First-principles data

Si: silicon with 4 H added, structure 7be856
functional: r2SCAN meta-GGA
E − E_initial: -0.16 eV